DFT results

Within optB88-vdW//r2SCAN+rVV10, MoO2Cl2 adsorbed on a full inhibitor layer of pyridine (bound by pyridine → C5H4N* + ½ H2; 4.2 per nm²) on Pt(111) (clean surface) (1.67 nm² cell) (remark: not checked against measurements; the adsorbed precursor is ionized, so this holds only at about one per cell) is found to have an adsorption energy for molecular (undissociated) adsorption, negative if favorable of -1.05 eV. Diethylzinc adsorbed on a full inhibitor layer of aniline (bound by aniline + OH* → C6H6N* + H2O; 4.5 per nm²), less one molecule per cell, on amorphous Al₂O₃ with 7.2×10¹⁴ OH/cm² (1.11 nm² cell, gas at 10 Pa) was studied in transition-state theory on rev-vdW-DF2//r2SCAN+rVV10 (remark: not checked against measurements; crowded by its periodic images; one patch of a glass that a learned potential made; the slab has a lower form; with estimated vibrations), where its base-10 logarithm of the equilibrium fractional coverage of the intact adsorbate at 250 °C, without reactions equals -9.1. Within ωB97M-V//r2SCAN+rVV10, the reaction OH* + OctSH → C8H17S* + H2O (OctSH = 1-octanethiol) on amorphous HfO₂ with 6.7×10¹⁴ OH/cm² (2.39 nm² cell) (remark: not checked against measurements; one patch of a glass that a learned potential made) is found to have a reaction energy from the separated reactants to the adsorbed products of -1.29 eV, an energy of the separated products relative to the separated reactants of -0.36 eV, an overall energy change from isolated reactants to isolated products (with annealing of the surface) of -0.57 eV and a product desorption energy of 0.93 eV. The reaction MoF6 → MoF6* (in which the surface's Si-Ge bond parts) on Si₀.₅Ge₀.₅(100) with OH on each dimer's Si and H on its Ge, on alternate sides of the row (1.22 nm² cell) was studied in HSE06-D3(BJ)//r2SCAN+rVV10 (remark: r2SCAN+rVV10 missed its lab check on barriers; a spin crossing wasn't calculated; an electron probably moves on adsorption; its electronic state is in doubt; one random arrangement of the alloy; the path was followed in a higher electronic state), where its surface reaction barrier starting from the adsorbed state equals 0.39 eV. The reaction HfCl4 → HfCl3* + Cl* at a full inhibitor layer of octylphosphonic acid (bound by OctPO3H2 → PC8H18O3* + ½ H2; 5.7 per nm²) on Ru(0001) (clean surface) (1.57 nm² cell) was studied in optB88-vdW//r2SCAN+rVV10 (remark: not checked against measurements; from a constrained structure, not a true saddle; includes a rearrangement of the surface), where its transition-state level, with the zero of energy at the separated reactants equals 3.38 eV, its surface reaction barrier starting from the adsorbed state equals 3.90 eV and its change in transition-state energy on inhibition, inhibited minus uninhibited, most favourable site on each surface equals 5.63 eV. The reaction C4H9S* → C4H9* + S* at a full inhibitor layer of butanethiol (bound by BuSH → C4H9S* + ½ H2; 5.9 per nm²) on Mo(110) (clean surface) (1.54 nm² cell) was studied in transition-state theory on r2SCAN+rVV10 (remark: this method missed its lab check on layers' densities and losses; a structure isn't fully relaxed; the loss may only thin the layer; the product can fall back, so it assumes a further step that takes 1 s; the products may lie far above their lowest places; with estimated vibrations), where its log10 of the net rate per site in s⁻¹ at 150 °C, for this reaction in the absence of competing ones equals 2.9, its log10 of the net rate per site in s⁻¹ at 250 °C, for this reaction in the absence of competing ones equals 2.6, its log10 of the net rate per site in s⁻¹ at 350 °C, for this reaction in the absence of competing ones equals 2.1 and its log10 of the net rate per site in s⁻¹ at 450 °C, for this reaction in the absence of competing ones equals 1.8. Bis(cyclopentadienyl)ruthenium adsorbed on α-cristobalite SiO2(101) with 4.9 NH2 per nm² (1.63 nm² cell) was studied in optB88-vdW//r2SCAN+rVV10 (remark: not checked against measurements; the slab has a lower form; the surface is metastable, as it has a lower form), where its adsorption energy for molecular (undissociated) adsorption, negative if favorable equals -0.92 eV. The reaction Mo(NtBu)2(NMe2)* + H2 → MoH(NtBu)(NHtBu)(NMe2)* on β-Si3N4(0001) with 6.0 OH and 6.0 NH per nm², carrying the product of O-H* + Mo(NtBu)2(NMe2)2 → O-Mo(NtBu)2(NMe2)* + HNMe2 (1.50 nm² cell) was studied in ωB97M-V//r2SCAN+rVV10 (remark: not checked against measurements; a lower path may exist; the precursor's own reaction is doubtful; the slab has a lower form), where its surface reaction barrier starting from the adsorbed state equals 1.70 eV and its transition-state level, with the zero of energy at the separated reactants equals 1.61 eV. The initial uptake of SiHCl3 with no inhibitor on H-passivated Ge(100)-2×1 surface (one H per dimer atom) relative to amorphous SiO₂ with 4.1 OH groups per nm² (precursor at 10 Pa) was studied in transition-state theory on rev-vdW-DF2//r2SCAN+rVV10 (no better than guessing on published processes) (remark: this method missed its lab check on sticking probabilities; first steps on ideal surfaces, not a film's selectivity; one patch of a glass that a learned potential made; the limits are for a further step that takes 1 s or no time; the slab has a lower form; this approach missed its lab check on selectivity; uptake on SiO2 may be too low), where its decadic logarithm of the rate of uptake on H-terminated Ge normalised to that on SiO₂ (lower bound, 400 °C) equals -5.6, its decadic logarithm of the rate of uptake on H-terminated Ge normalised to that on SiO₂ (lower bound, 500 °C) equals -4.6, its decadic logarithm of the rate of uptake on H-terminated Ge normalised to that on SiO₂ (lower bound, 600 °C) equals -3.8, its upper limit at 400 °C of log10(uptake rate on H-terminated Ge / uptake rate on SiO₂) equals -3.4, its upper limit at 500 °C of log10(uptake rate on H-terminated Ge / uptake rate on SiO₂) equals -2.7 and its upper limit at 600 °C of log10(uptake rate on H-terminated Ge / uptake rate on SiO₂) equals -2.1. Within transition-state theory on ωB97M-V//r2SCAN+rVV10, the reaction HfCl4 → HfCl3* + Cl* at a full inhibitor layer of butanethiol (bound by BuSH + OH* → C4H9S* + H2O; 5.5 per nm²), less one molecule per cell, on hydroxylated wurtzite ZnO(0001), with 5.6 bridging OH per nm² (1.44 nm² cell, gas at 10 Pa) (remark: not checked against measurements; from a constrained structure, not a true saddle; the polar slab has an unscreened field; the top may be a constrained point on the way into the layer; the top of the way in, as none of the reaction's own was located; with estimated vibrations) is found to have a log10 of the rate constant from the adsorbed state in s⁻¹ at 250 °C of 2.2. The reaction MoO2Cl2 → MoO2Cl* + Cl* at a full inhibitor layer of iodoethane (bound by EtI → C2H5* + I*; 1.7 per nm²) on clean TiN (100) facet (1.78 nm² cell, gas at 10 Pa) was studied in transition-state theory on optB88-vdW//r2SCAN+rVV10 (remark: not checked against measurements; the product can fall back, so it assumes a further step that takes 1 s; with estimated vibrations), where its log10 of the net rate per site in s⁻¹ at 250 °C, for this reaction in the absence of competing ones equals -1.5, its log10 of the net rate per site in s⁻¹ at 400 °C, for this reaction in the absence of competing ones equals -1.0 and its log10 of the net rate per site in s⁻¹ at 550 °C, for this reaction in the absence of competing ones equals -0.6. Within r2SCAN+rVV10, the reaction MoCl5 → MoCl4* + Cl* at a full inhibitor layer of aniline (bound by aniline + OH* → C6H6N* + H2O; 3.3 per nm²), less one molecule per cell, on hexagonal La₂O₃(0001) surface with a hydroxyl density of 10.0 OH/nm² (1.20 nm² cell) (remark: not checked against measurements; a product has no bond to the surface, and might desorb; a surface atom is drawn up, over an unknown barrier; other bonds change too; the slab has a lower form; the surface has many forms, and lower ones may exist) is found to have a reaction energy from the separated reactants to the adsorbed products of -3.61 eV. Within r2SCAN+rVV10, HfCl4 adsorbed on a full inhibitor layer of butylsilane (bound by SiH3(nBu) → SiC4H11* + ½ H2; 6.1 per nm²), less one molecule per cell, on Cu(111) (clean surface) (1.48 nm² cell) is found to have a shortest hafnium–hydrogen distance, from the molecule to an inhibitor of 3.31 Å, an elevation of the precursor's Hf above the highest non-hydrogen atom of the undisturbed layer of 1.4 Å and a Q_Bader(adsorbate) of 0.01 e. Within transition-state theory on rev-vdW-DF2//r2SCAN+rVV10, the reaction O-H* + Zr(NMe2)4 → O-Zr(NMe2)3* + HNMe2 (Zr(NMe2)4 = tetrakis(dimethylamido)zirconium) at a full inhibitor layer of butanethiol (bound by BuSH + OH* → C4H9S* + H2O; 3.0 per nm²), less one molecule per cell, on hydroxylated ZrO₂(-111) in the monoclinic phase, with 4.5 bridging OH/nm² (1.33 nm² cell, gas at 10 Pa) (remark: not checked against measurements; an unconfirmed saddle; other bonds change too; with estimated vibrations) is found to have a log10 of the net rate per site in s⁻¹ at 150 °C, for this reaction in the absence of competing ones of 0.0, a log10 of the net rate per site in s⁻¹ at 250 °C, for this reaction in the absence of competing ones of -1.6 and a log10 of the net rate per site in s⁻¹ at 350 °C, for this reaction in the absence of competing ones of -2.6. The reaction [C4H9N]H* + HfCl4 → [C4H9N]HfCl3* + HCl at a full inhibitor layer of butylamine (bound by BuNH2 → C4H10N* + ½ H2; 6.1 per nm²), less one molecule per cell, on W(110) (clean surface) (1.48 nm² cell, gas at 10 Pa) was studied in transition-state theory on optB88-vdW//r2SCAN+rVV10 (remark: not checked against measurements; from a constrained structure, not a true saddle; the top may be a constrained point on the way into the layer; with estimated vibrations), where its log10 of the rate constant from the adsorbed state in s⁻¹ at 250 °C equals -11.6. Within HSE06-D3(BJ)//r2SCAN+rVV10, the reaction O-H* + Ru(chd)(CO)3 → O-Ru(CO)3(chd·H)* (Ru(chd)(CO)3 = tricarbonyl(1,3-cyclohexadiene)ruthenium) on amorphous WO₃ with 4.1 × 10¹⁴ OH/cm² (model of W native oxide) (1.46 nm² cell) (remark: not checked against measurements; one patch of a glass that a learned potential made) is found to have a reaction energy from the separated reactants to the adsorbed products of -0.98 eV. Tricarbonyl(trimethylenemethane)ruthenium adsorbed on clean NiAl (110) facet (0.92 nm² cell) was studied in transition-state theory on r2SCAN+rVV10 (remark: not checked against measurements; the adsorbed molecule has a nearly broken bond), where its Arrhenius activation energy of molecular desorption at 250 °C equals 1.72 eV, its lg(A/s⁻¹) for desorption of the undissociated molecule, T = 250 °C equals 19.4, its decadic logarithm of the molecular desorption rate constant in s⁻¹ at 150 °C equals -1.1, its decadic logarithm of the molecular desorption rate constant in s⁻¹ at 250 °C equals 2.9, its decadic logarithm of the molecular desorption rate constant in s⁻¹ at 350 °C equals 5.5 and its decadic logarithm of the molecular desorption rate constant in s⁻¹ at 450 °C equals 7.4. The reaction Ru(EtCp)2 → C14H17Ru* + H* (by C-H scission; Ru(EtCp)2 = bis(ethylcyclopentadienyl)ruthenium) at a full inhibitor layer of butanethiol (bound by BuSH + OH* → C4H9S* + H2O; 4.1 per nm²) on model native oxide of Mo: a-MoO₃, 4.1 OH nm⁻² (1.46 nm² cell) was studied in rev-vdW-DF2//r2SCAN+rVV10 (remark: not checked against measurements; a higher saddle may lie on the way; a surface atom is drawn up, over an unknown barrier; from a constrained structure, not a true saddle; its electronic state is in doubt; one patch of a glass that a learned potential made), where its transition-state level, with the zero of energy at the separated reactants equals 1.68 eV, its surface reaction barrier starting from the adsorbed state equals 2.51 eV and its change in transition-state energy on inhibition, inhibited minus uninhibited, most favourable site on each surface equals 1.42 eV. Within rev-vdW-DF2//r2SCAN+rVV10, the reaction Ru(EtCp)(C7H8)* + H2 → RuH(C7H8)* + EtCpH on wurtzite CoO(0001) with 5.7 bridging OH per nm² (a model of cobalt's native oxide), carrying the product of Ru(EtCp)2 → C14H17Ru* + H* (by C-H scission, and then H2O leaves to the gas, taking the surface's OH with it) (1.40 nm² cell) (remark: not checked against measurements; a higher saddle may lie on the way; a lower path may exist; a spin crossing wasn't calculated; the precursor's own reaction is doubtful; this method nearly closes the oxide's gap) is found to have a surface reaction barrier starting from the adsorbed state of 1.37 eV and a transition-state level, with the zero of energy at the separated reactants of 1.27 eV. Within r2SCAN+rVV10, the reaction Si2H6 → SiH3* + SiH3* on H/Ge(100)-(2×1) at one H per dimer atom (1.28 nm² cell) (remark: not checked against measurements) is found to have a reaction energy to the adsorbed products relative to the separated reactants (annealed surface) of 1.00 eV. The reaction Mo(cht)(CO)2* + H2 → Mo(cht)(CO)2(H2) (which leaves the surface) on amorphous Ta₂O₅ with 4.7 OH per nm² on which Mo(cht)(CO)₃ has adsorbed as Mo(cht)(CO)₂* with release of CO (1.27 nm² cell, gas at 10 Pa) was studied in transition-state theory on rev-vdW-DF2//r2SCAN+rVV10 (remark: not checked against measurements; one patch of a glass that a learned potential made; the slab has a lower form), where its log10 of the net rate per site in s⁻¹ at 150 °C, for this reaction in the absence of competing ones equals -6.0, its log10 of the net rate per site in s⁻¹ at 250 °C, for this reaction in the absence of competing ones equals -3.6, its log10 of the net rate per site in s⁻¹ at 350 °C, for this reaction in the absence of competing ones equals -2.3 and its log10 of the net rate per site in s⁻¹ at 450 °C, for this reaction in the absence of competing ones equals -1.5. Within transition-state theory on rev-vdW-DF2//r2SCAN+rVV10 (no better than guessing on published processes), the initial uptake of MoO2Cl2 with no inhibitor on bare β-Mo2N(001) versus amorphous HfO2 with 6.7 OH per nm² (precursor at 10 Pa) (remark: this method missed its lab check on sticking probabilities; first steps on ideal surfaces, not a film's selectivity; one patch of a glass that a learned potential made; the slab has a lower form; this approach missed its lab check on selectivity; uptake on Mo2N(001) may be too high) is found to have an orders of magnitude in uptake-rate ratio, Mo₂N(001) over HfO₂, at 250 °C of 0.0, an orders of magnitude in uptake-rate ratio, Mo₂N(001) over HfO₂, at 400 °C of 0.1 and an orders of magnitude in uptake-rate ratio, Mo₂N(001) over HfO₂, at 550 °C of 0.4. Within r2SCAN+rVV10, the reaction MoO2Cl2 → MoO2Cl* + Cl* at a full inhibitor layer of butanethiol (bound by BuSH → C4H9S* + ½ H2; 7.0 per nm²) on bare Rh(111) (0.99 nm² cell) (remark: an inhibitor lifts off the surface, over an unknown barrier; an unconfirmed saddle; includes a rearrangement of the surface; r2SCAN+rVV10's magnetism here may be an artefact; the inhibitors move aside, over an unknown barrier) is found to have a Bader charge of the reacting Rh atom at the transition state of 0.13 e, a Bader charge of the reacting Mo atom at the transition state of 2.37 e and a Bader charge of the reacting Cl atom at the transition state of -0.75 e. The reaction Ru(dmbd)(CO)3 → C9H9O3Ru* + H* (by C-H scission; Ru(dmbd)(CO)3 = tricarbonyl(2,3-dimethylbutadiene)ruthenium) on W-terminated WC(0001), bare (0.88 nm² cell) was studied in rev-vdW-DF2//r2SCAN+rVV10 (remark: r2SCAN+rVV10 missed its lab check on barriers; a lower path may exist; crowded by its periodic images), where its surface reaction barrier starting from the adsorbed state equals 0.85 eV and its transition-state level, with the zero of energy at the separated reactants equals -4.32 eV. Tetrakis(ethylmethylamido)hafnium adsorbed on Co(0001) (clean surface) (1.47 nm² cell) was studied in transition-state theory on optB88-vdW//r2SCAN+rVV10 (remark: not checked against measurements), where its Arrhenius activation energy of molecular desorption at 250 °C equals 2.20 eV, its decadic logarithm of the molecular desorption rate constant in s⁻¹ at 150 °C equals -2.7, its decadic logarithm of the molecular desorption rate constant in s⁻¹ at 250 °C equals 2.4, its decadic logarithm of the molecular desorption rate constant in s⁻¹ at 350 °C equals 5.7 and its decadic logarithm of the molecular desorption rate constant in s⁻¹ at 450 °C equals 8.2.